Computed values

| formula | symmetry | system | theory | remark | result |
|---|---|---|---|---|---|
| Ga2VO4 | Imma | - | PBEsol+DMFT | - | largest lasting magnetic moment of any d shell in the paramagnetic regime 2.898 Bohr magnetons; max. instantaneous d moment 2.983 Bohr magnetons |
| rock-salt CrN | Fm-3m | Li substituting for Cr, 1 in 16 | PBEsol+DMFT | not the ground state | largest lasting magnetic moment of any d shell in the paramagnetic regime 2.632 Bohr magnetons; max. instantaneous d moment 2.905 Bohr magnetons |
| CsCuF3 | P4/mbm | - | PBEsol+DMFT | - | largest lasting magnetic moment of any d shell in the paramagnetic regime 0.964 Bohr magnetons; max. instantaneous d moment 0.986 Bohr magnetons |
| CrKO2 (11-20) | P63/mmc | d_slab = 4.6 Å | PBEsol+DMFT | not the ground state | largest lasting magnetic moment of any d shell in the paramagnetic regime 2.942 Bohr magnetons; max. instantaneous d moment 3.082 Bohr magnetons |
| Zn2SiO4 phase II | - | zinc-site palladium, 1-in-12 replacement | PBEsol+DMFT | - | largest lasting magnetic moment of any d shell in the paramagnetic regime 1.724 Bohr magnetons; max. instantaneous d moment 1.791 Bohr magnetons |
| FePtNi2 | I-4m2 | Mo substituting for Fe, 20% Mo | PBEsol+DMFT | - | largest lasting magnetic moment of any d shell in the paramagnetic regime 2.537 Bohr magnetons; max. instantaneous d moment 2.772 Bohr magnetons |
| NiSe (100) | P42/mnm | d_slab = 9.6 Å | PBEsol+DMFT | - | largest lasting magnetic moment of any d shell in the paramagnetic regime 0.204 Bohr magnetons; max. instantaneous d moment 1.101 Bohr magnetons; m*/m_band 1.442 |
| L12 Fe3Ge | - | - | PBEsol+DMFT | - | largest lasting magnetic moment of any d shell in the paramagnetic regime 1.758 Bohr magnetons; max. instantaneous d moment 2.311 Bohr magnetons |
| SnV2O6 (11-20) | P-31m | d_slab = 9.7 Å | PBEsol+DMFT | - | largest lasting magnetic moment of any d shell in the paramagnetic regime 0.738 Bohr magnetons; max. instantaneous d moment 1.609 Bohr magnetons |
| Sn2Co3Se2 | R-3m | tin-site lead (8-fold site), 1-in-8 replacement | PBEsol+DMFT | - | largest lasting magnetic moment of any d shell in the paramagnetic regime 0.255 Bohr magnetons; max. instantaneous d moment 1.396 Bohr magnetons |
| Ag2RhF8 (100) | C2/m | d_slab = 4.8 Å | PBEsol+DMFT | - | largest lasting magnetic moment of any d shell in the paramagnetic regime 0.890 Bohr magnetons; max. instantaneous d moment 1.401 Bohr magnetons |
| Ti6C5 | C2/m | - | PBEsol+DMFT | - | largest lasting magnetic moment of any d shell in the paramagnetic regime 0.063 Bohr magnetons; max. instantaneous d moment 1.508 Bohr magnetons; m*/m_band 1.083 |
| Al3MoTi4 | I4/mmm | - | PBEsol+DMFT | - | largest lasting magnetic moment of any d shell in the paramagnetic regime 0.154 Bohr magnetons; max. instantaneous d moment 1.674 Bohr magnetons; m*/m_band 1.188 |
| CrPdO4 | I41md | - | PBEsol+DMFT | - | largest lasting magnetic moment of any d shell in the paramagnetic regime 1.937 Bohr magnetons; max. instantaneous d moment 2.364 Bohr magnetons |
| Nb2Ti2CN3 (110) | P4/mmm | d_slab = 4.3 Å | PBEsol+DMFT | - | largest lasting magnetic moment of any d shell in the paramagnetic regime 0.162 Bohr magnetons; max. instantaneous d moment 1.612 Bohr magnetons; m*/m_band 1.151 |
| CrMo2W | F-43m | chromium-site copper, 1-in-8 replacement | PBEsol+DMFT | - | largest lasting magnetic moment of any d shell in the paramagnetic regime 0.153 Bohr magnetons; max. instantaneous d moment 1.939 Bohr magnetons |